Simulation summary

Q: What does r²SCAN+rVV10 give for tetrakis(dimethylamido)hafnium adsorbed on a full inhibitor layer of trichloro(propyl)silane (bound by Si(nPr)Cl3 → SiC3H7* + 3 Cl*; 1.3 per nm²) on clean tungsten (110) surface (1.48 nm² surface unit cell) (remark: the inhibitors move aside, over an unknown barrier)?
A: The shortest Hf–Cl distance between the molecule and an inhibitor (Hf in the molecule, Cl in the inhibitor) is 2.97 angstrom, the minimum N(molecule)–W(surface) distance is 2.32 angstrom, the elevation of the precursor's Hf above the highest non-hydrogen atom of the undisturbed layer is -0.2 angstrom and the net molecular charge in the adsorbed state (Bader partitioning) is 0.04 e.

Q: What does r²SCAN+rVV10 give for HfCl4 adsorbed on a full inhibitor layer of dichlorodimethylsilane (bound by SiMe2Cl2 + H* → SiC2H6Cl* + HCl; 2.8 per nm²) on a-SiO2 with an OH site density of 4.1 sites/nm² (1.45 nm² surface unit cell) (remark: one patch of a glass that a learned potential made; the slab has a lower form)?
A: The shortest Hf–Cl distance between the molecule and an inhibitor (Hf in the molecule, Cl in the inhibitor) is 2.91 angstrom, the elevation of the precursor's Hf above the highest non-hydrogen atom of the undisturbed layer is 0.9 angstrom and the net molecular charge in the adsorbed state (Bader partitioning) is -0.03 e.